{"formula": "NaCaZnScSi4O12", "sg": "C2", "xc": "r²SCAN shifted to the HSE06 gap", "refractive index at 589 nm (at 26° from c)": 1.69, "refractive index at 589 nm (along b)": 1.71, "refractive index at 589 nm (at 42° from a)": 1.72}